According to optB88-vdW//rev-vdW-DF2, the reaction HCOOH* → HCO* + OH* on Rh(111) precovered with 2.5 Me-amd per nm² (1.57 nm² cell, Me-amd: N,N'-dimethylacetamidinate) (remark: not checked against measurements) has a ΔE of reaction with adsorbates at infinite separation of -0.02 eV.
At the RPBE//rev-vdW-DF2 level, CH3C(O)2CHC(CH)O* + O* → CH3C(O)2CHC(C)O* + OH* on Ir(100) (remark: not checked against measurements) shows a ΔE of reaction with adsorbates at infinite separation of -0.24 eV.
At the rev-vdW-DF2 level, AlH2(acac)* → AlH2* + acac* on the Al-terminated NiAl(100) surface (acac: acetylacetonate) (remark: this method puts whole depositions too far uphill; a bond is so stretched that an adsorbate may be little more than its pieces) shows a ΔE of reaction with adsorbates at infinite separation of 0.18 eV.
According to RPBE//r²SCAN+rVV10, the reaction Ga(CH3)2* + H* → GaCH3* + CH4(g) (elimination from an adsorbed fragment; the group's CH3 leaves with the other site's H, and its Ga atom bonds to that site) at two bonded surface atoms (Si-Ga(CH3)2 and Si-H) on otherwise H-terminated Si(110) (lateral cell size 1.25 nm²) (remark: not checked against measurements) has a reaction energy ΔE with the products at infinite separation of 0.50 eV, a ΔEr to the adsorbed state, before desorption of 0.65 eV and a desorption energy of the gaseous byproduct of -0.15 eV.